Simulation summary

Within RPBE//r2SCAN+rVV10, the etch step (*Si)GeCl3 → *SiCl + GeCl2(g) (GeCl2 leaving; once the site has reacted with 2 Cl2) on Si0.5Ge0.5(100)-(2×1), with one Cl on each dimer atom (site with one Ge atom initially bonded to three Cl (2.17, 2.17, 2.17 Å) and one Si (2.52 Å), 1.22 nm² surface cell) (remark: r2SCAN+rVV10 missed its lab check on desorption; includes the strain of a crowded layer; one random arrangement of the alloy) is found to have a ΔE_rxn (to separated products) of -1.69 eV and a desorption energy of the gaseous reaction product of -0.27 eV.
The reaction O-H* + ZrCp(NMe2)3 → O-Zr(C5H5)(NMe2)2* + HNMe2 (first ligand exchange) on amorphous Ta2O5 with 4.7 OH per nm² (1.27 nm² cell) was studied in ωB97M-V//r2SCAN+rVV10 (remark: r2SCAN+rVV10 missed its lab check on barriers; no saddle was found; one patch of a glass that a learned potential made; the barrier from the intact adsorbed state is unknown), where its overall reaction barrier, maximum energy rise from any state to a subsequent state, including product desorption equals 1.07 eV.
Within RPBE//r2SCAN+rVV10, the reaction S (adatom) + Ge (top layer) → S (top layer) + Ge (adatom) (incorporation of an adatom) on clean Si(001)-2×1, with its top layer of Ge (2.36 nm² cell) (remark: not checked against measurements) is found to have an incorporation energy (negative if favourable) of -0.52 eV.
Within HSE06 on r2SCAN geometries, an O atom (bonded to 3 In and 1 Zn; 3.23 Å from the defect) at an O vacancy (charge +2; the missing O was bonded to 3 In; nearest metals In at 2.2 Å, In at 2.9 Å, In at 3.0 Å, Zn at 3.1 Å and Ga at 3.6 Å) in a-InGaZnO (In:Ga:Zn = 2:1:2) (remark: such values missed their lab check; a learned potential made the glass) is found to have a ¹⁷O quadrupolar coupling constant C_Q of -2.16 MHz.
Within CCSD(T)//ωB97X-D3(BJ), the gas-phase dissociative ionization e⁻ + PCl5 → PCl4⁺ + Cl + 2 e⁻ (remark: not checked against measurements) is found to have a thermochemical onset at 0 K of 9.20 eV.
Within r2SCAN ΔSCF on r2SCAN+rVV10 geometries, a surface Ru atom (bonded to H, 6 Al and 4 Ru, and to Al of the adsorbate; 0.1 Å above the adsorbate-free surface's top heavy atom) beside intact adsorbed AlHMe2 on bare, unpassivated (110) RuAl (coverage 1.00 × 10¹⁴ cm⁻²) (remark: its lab check passed, but had no case like this; partly dissociated, with a bond stretched by over 18%; its calibration, in a metal, may not carry over; at best metastable, as a reacted form is lower) is found to have a Ru 3d5/2 core-level binding energy (CLBE, Fermi-level reference, aligned to one measured peak) of 278.96 eV.
Within r2SCAN+rVV10, Zr(NEtMe)4 adsorbed on amorphous SiO2 with 4.1 Si-CH3 per nm² (molecular adsorption, coverage 0.69 nm⁻²) (remark: one small patch, and a learned potential made the glass) is found to have a deformation energy of the surface of 0.02 eV, a deformation energy of the adsorbate of 0.12 eV, an interaction term of the adsorption energy, with adsorbate and surface in their deformed geometries of -0.99 eV and a non-local van der Waals contribution to the adsorption energy of -0.74 eV.
Within r²SCAN, a Zn atom (bonded to 4 O at 1.88 to 2.04 Å) in a-InGaZnO4 (cooling rate 270 K/ps) (defect-free, melt-quenched sample 8) (remark: such values missed their lab check; a learned potential made the glass) is found to have a ⁶⁷Zn C_Q of -16.2 MHz and an electric-field-gradient (EFG) asymmetry η of 0.84.
the gas-phase dissociation InH3(OH2)⁺ (in loosely held pieces) → InH3 + H2O⁺ was studied in ωB97M-V//ωB97X-D3(BJ) (remark: not checked against measurements), where its dissociation energy D_0 equals 4.05 eV.
V_O near the a-HfO2/a-InGaZnO4 interface (d = 1.8 Å from interface 1 into a-HfO2, local coordination 3 × Hf) was studied in HSE (remark: one site in one model; one charge is only metastable; a charge may be bound only by the small cell; a lower structure may be missing; this method missed its lab check; includes rebonding), where its 1D configuration coordinate offset ΔQ, charge states +2/0 equals 11.7 amu^½ Å.
a single Ge-for-Al substitution 2.1 Å under the mixed Al–Ni termination of NiAl(110) was studied in RPBE on rescaled rev-vdW-DF2 geometries (remark: the same calculation in rev-vdW-DF2 missed its lab check on pure metals), where its substitution energy of Ge for Al relative to bulk Ge and bulk Al equals 0.97 eV and its E_seg (vs. equivalent site 4.2 Å deep, negative when this site is preferred) equals -0.12 eV.
Within DD-PBE0, O at an interstitial site in amorphous In-Ga-Zn oxide (In:Ga:Zn = 4:1:1 at. ratio) (at a site where it rests at charge 0 as a peroxide ion, with O bonded to In at 2.12 Å, Ga at 2.18 Å, and O bonded to Zn at 1.97 Å, In at 2.12 Å) (remark: a learned potential made the glass; not checked against measurements, and a related check on crystals missed; a single hole may be bound too weakly; one site in one model; includes a lasting rearrangement of the glass; a lower form of another sort isn't counted) is found to have an effective correlation energy U of -0.68 eV.
An inhibitor layer of hexanethiol (bound by HexSH → C6H13S* + ½ H2) on Cu(111) (clean surface) (1.48 nm² supercell) was studied in rev-vdW-DF2//r2SCAN+rVV10 (remark: r2SCAN+rVV10 missed its lab check on layers' densities and losses), where its ΔE per molecule added, θ = 0 → 0.7 nm⁻² equals -1.42 eV, its ΔE per molecule added, θ = 0.7 → 1.3 nm⁻² equals -1.49 eV, its ΔE per molecule added, θ = 1.3 → 2 nm⁻² equals -1.59 eV, its ΔE per molecule added, θ = 2 → 2.7 nm⁻² equals -1.40 eV, its ΔE per molecule added, θ = 2.7 → 3.4 nm⁻² equals -1.51 eV and its ΔE per molecule added, θ = 3.4 → 4 nm⁻² equals -1.51 eV.
A Mo atom (in Cl2MoO; bonded to O and 2 Cl, and to 2 Co of the surface) of reacted MoOCl4 (split into Cl2MoO (on Co) and 2 × Cl (on Co)) on bare Co(0001) slab (coverage 1.19 × 10¹⁴ cm⁻²) was studied in r2SCAN on r2SCAN+rVV10 geometries (remark: other products may be lower), where its Mo Bader charge (ground state) equals 1.49 e, its Mo Bader charge (core-hole state, incl. hole charge) equals 1.07 e, its m_spin at the Mo site (ground state) equals -0.46 μB, its local spin magnetic moment on Mo in the core-hole state equals -0.72 μB and its adsorbate's uptake of Bader electrons in response to core ionisation (overstates the charge transfer) equals 1.23.
Within r2SCAN+rVV10, aniline adsorbed on HfO2(-111) (monoclinic, hydroxylated, terminal OH 2.3/nm², bridging OH 2.3/nm²) (1.31 nm² supercell) is found to have an adsorption-induced change in cell dipole moment, positive with the positive end outward of 0.42 e Å, a ZPVE contribution to the adsorption energy of 0.08 eV and a molar entropy of adsorption (harmonic) at 250 °C and 1 bar of -190 J/(mol K).
An added O atom (bonded to 2 Ti at 1.86 to 2.08 Å and 1 Zr at 1.99 Å; 1.7 Å into the amorphous ZrO2 from the electrode's outer plane) at interstitial O (1.7 Å into the amorphous ZrO2 from the electrode's outer plane) in a stack of a-ZrO2 between two TiN(001) contacts (5.2 extra O/nm²) was studied in PBEsol ΔSCF on r2SCAN geometries (remark: atoms' shifts narrowly missed their lab check; one small model of the interface; includes a wider rearrangement of the stack; atoms move off their sites; the oxide's binding energies are probably too high), where its O 1s core-electron binding energy (CEBE) from the Fermi level, with one-line calibration to experiment equals 529.75 eV.
Within r2SCAN+rVV10, wurtzite GaN with Mg on 16.7% of the cation sites and Zr on 16.7% of the cation sites ((0001) film at -2% biaxial strain, one quasi-random Ga32Mg8Zr8N48 cell) (remark: not checked against measurements) is found to have an open-circuit longitudinal sound velocity along the c axis of 7.40 km/s.
Within r2SCAN molecular dynamics, the recoil ejection of Cl from the surface of (110) surface of tungsten, initially bare, with 3.5 chlorine atoms added per square nanometer (outermost Cl atom with 3 Cl-W bonds to the surface, recoil along the outward surface normal, 0.85 nm² cell, 0 K) (remark: this method missed its lab check on differences between elements' cohesive energies) is found to have a threshold recoil energy E_th of 4.36 eV and a ratio of threshold recoil energy to frozen-atom removal energy of 1.02.
Within DD-PBE0 + transition-state theory with r2SCAN prefactors, H at an interstitial site in amorphous In-Ga-Zn oxide (In:Ga:Zn = 1:3:2 at. ratio) (168-atom model no. 6) (remark: a learned potential made the glass; the activation energy is too high, to judge by measurements) is found to have a common logarithm of the defect's effective diffusion coefficient in cm² s⁻¹, 100 °C, E_F = E_C, trapping at charge -1 included of -20.8, a common logarithm of the defect's effective diffusion coefficient in cm² s⁻¹, 200 °C, E_F = E_C, trapping at charge -1 included of -16.5, a common logarithm of the defect's effective diffusion coefficient in cm² s⁻¹, 300 °C, E_F = E_C, trapping at charge -1 included of -13.7 and a common logarithm of the defect's effective diffusion coefficient in cm² s⁻¹, 400 °C, E_F = E_C, trapping at charge -1 included of -11.8.
Within r2SCAN-D4//ωB97X-D3(BJ), the gas-phase reaction Zr(N(CH3)2)4 + SiH3NHSiH3 → Zr(N(SiH3)2)(N(CH3)2)3 + HN(CH3)2 (second reactant: a molecular model of an imide bridge; surface modeled: silicon nitride) (remark: not checked against measurements) is found to have a H(TS) − H(separated reactants) at 298 K on the singlet (S = 0) surface of -14.2 kJ mol⁻¹.
Within r2SCAN+rVV10, a Pca2_1 ZrO2 (011) slab in vacuum (8 cation layers) (polar c axis, 3 O replaced with F (2 F per O) on each face of a 38 Å² surface cell) (remark: not checked against measurements; the k-mesh can miss a band edge) is found to have an ionization energy at the positive polar face of 8.10 eV, an IP on the negative side of the polarization of 9.83 eV, an electron affinity (EA) on the face with positive polarisation charge of 4.14 eV, an electron affinity of the negative polar surface of 5.87 eV and a calculated E_gap (counting any surface states) of 3.96 eV.
gaseous GeMe3(SiCl3) (name: trimethyl(trichlorosilyl)germane) was studied in binary-encounter-Bethe (BEB) theory on Hartree-Fock orbitals with an ωB97M-V threshold (remark: not checked against measurements), where its total electron-impact ionization cross section Q_ion(10 eV) equals 0.0653 Å², its total electron-impact ionization cross section Q_ion(12 eV) equals 0.490 Å², its total electron-impact ionization cross section Q_ion(15 eV) equals 2.50 Å², its total electron-impact ionization cross section Q_ion(20 eV) equals 8.15 Å², its total electron-impact ionization cross section Q_ion(30 eV) equals 16.0 Å² and its total electron-impact ionization cross section Q_ion(50 eV) equals 22.3 Å².
Within a mean-field microkinetic model on optB88-vdW//rev-vdW-DF2 (worse than guessing on published processes), thermal ALD of Ni2Si on Ni-terminated δ-Ni2Si(100) (b < a < c setting) using Ni(PF3)4 followed by SiH4 (doses: 10 Pa for 2 s then 100 Pa for 10 s, with 5 s purges) (remark: this model missed its lab check; growth from the precursor alone may be false; saturation is unsure, as dense layers rebuild the surface; self-limited growth, off the film's composition; growth that counts as self-limited may still rise with the dose) is found to have a net growth per cycle (GPC) of Ni at 400 °C of 1.0 atoms/nm² and a net growth per cycle (GPC) of Si at 400 °C of 2.0 atoms/nm².
The reaction Ga* + 3 F* + CH3CN(g) → Ga vacancy + GaF3(CH3CN)(g) at a top Ga atom (originally bonded to 3 F and 2 O) on fluorine-passivated β-Ga2O3(010) with 11.6 fluorine atoms per nm² (1.37 nm² surface cell) was studied in ωB97M-V//r2SCAN+rVV10 (remark: not checked against measurements; the surface is metastable, as it has a lower form), where its overall ΔE per removed atom equals 3.71 eV.
Within HSE06 on r2SCAN geometries, an Mo atom inserted into amorphous HfAl2O5 (net charge 0, mean of per-cell minimum-energy sites) (remark: not checked against measurements; a learned potential made the glass; the glass settled further in some cells) is found to have a solution energy relative to a free Mo atom of -0.86 eV.
Within PBEsol + non-self-consistent spin-orbit coupling, a free-standing (110) slab, 3.05 nm thick, of Pt (platinum) in Fm-3m (22-layer slab) is found to have an electronic density of states at the Fermi energy, N(E_F) of 1.80 states/(eV atom).
A vacancy–magnesium defect pair (V(O)–Mg(In)) in cubic indium(III) oxide (global-minimum configuration found for each charge state) was studied in HSE (remark: the supercell may bias an open shell's anisotropy; not checked against measurements), where its ΔE_f (q = +2, E_F = E_VBM) at a hydrostatic volume change ΔV/V_0 = -1.5% equals -27 meV, its ΔE_f (q = +2, E_F = E_VBM) at a hydrostatic volume change ΔV/V_0 = +1.5% equals 10 meV, its E_f(ε) − E_f(0) for charge state q = +2 with E_F at the VBM, biaxial strain ε = -2% in the (001) plane, most favorable orientation equals -122 meV, its E_f(ε) − E_f(0) for charge state q = +2 with E_F at the VBM, biaxial strain ε = +2% in the (001) plane, most favorable orientation equals -14 meV, its E_form(ε = -1%) − E_form(ε = 0), uniaxial σ ∥ [110], q = +2, E_F = E_V, lowest-energy orientation equals -50 meV and its E_form(ε = +1%) − E_form(ε = 0), uniaxial σ ∥ [110], q = +2, E_F = E_V, lowest-energy orientation equals -31 meV.
Within TASK on r2SCAN geometries, GaN (P63mc) with Cd on 2.08% of the Ga sites (9.2×10²⁰ cm⁻³) (periodic array of neutral dopants, at the undoped r2SCAN lattice, no spin-orbit coupling) (remark: not checked against measurements) is found to have a valence band maximum minus Fermi energy for the pristine crystal with an equal number of holes in the rigid-band picture of 0.136 eV and a g(E_F) of the undoped host in the rigid-band model at equal hole concentration of 1.1e+22 per eV per cm³.
the PtCl2(CO)2(a) + H(a) → PtCl(CO)2(a) + HCl(a) step at the silicon-terminated (011) plane of PtSi (indexed with b < a < c) was studied in harmonic transition-state theory on r2SCAN+rVV10//rev-vdW-DF2 (remark: the same calculation in rev-vdW-DF2 missed its lab check on barriers; a bond is so stretched that an adsorbate may be little more than its pieces; further bonds break past the saddle), where its log10(k_rev/s⁻¹) at 300 °C, per site at unit coverages equals 11.2.
the reaction Al(CH3)3* → Al(CH3)2* + CH3* on Al-terminated θ-CuAl2(001) precovered with 1.6 dmap per nm² (1.83 nm² cell, dmap: 1-dimethylamino-2-propoxide) was studied in harmonic transition-state theory on RPBE//rev-vdW-DF2 (remark: the layer rearranges into a higher form than its reference, and a lower one may exist; may be too fast, as any rise to the separated fragments isn't counted), where its log10 of the reactive uptake coefficient at 300 °C, excluding site blocking by the layer equals -7.8.
Within HSE06 on r2SCAN geometries, the ISF lying in the (111) plane of InP (indium phosphide) in F-43m (3% tensile strain normal to the plane, including the work done against the constant normal stress, periodic repeat of 49 Å) (remark: not checked against measurements) is found to have a calculated E_g without the fault of 1.087 eV.
Within harmonic transition-state theory on RPBE//rev-vdW-DF2, the elementary step NH3* + Br* ⟶ NH2* + HBr* on Br-precovered Mo(110) at 3.6 Br per nm² (surface cell area 1.12 nm²) is found to have a log10 of the forward rate constant in s⁻¹ at 200 °C, per site at unit coverages of -6.2, a log10 of the forward rate constant in s⁻¹ at 300 °C, per site at unit coverages of -2.9, a log10 of the forward rate constant in s⁻¹ at 400 °C, per site at unit coverages of -0.7 and a log10(k_rev/s⁻¹) at 300 °C, per site at unit coverages of 10.1.